HfNbSi (I4/mmm) by r2SCAN => field gradient Vzz (Hf) -15.8 ×10²¹ V/m², field gradient's asymmetry (Hf) 0.00, quadrupole coupling size (Hf) 1285 MHz, highest NQR line (Hf) 275 MHz, field gradient Vzz (Nb) -2.60 ×10²¹ V/m², field gradient's asymmetry (Nb) 0.77
InHf$_4$S$_8$ (R-3m) by r2SCAN+rVV10 => resistivity times mean free path along worst axis 593 ×10⁻¹⁶ Ω m²
Ti$_5$MnCo$_6$ (Cmmm) by r2SCAN => resistivity times mean free path along worst axis 20.3 ×10⁻¹⁶ Ω m², spin polarisation of current 33 %
RbSr(CO$_3$)F (P-6m2) by r2SCAN => r2SCAN gap without the coupling 4.77 eV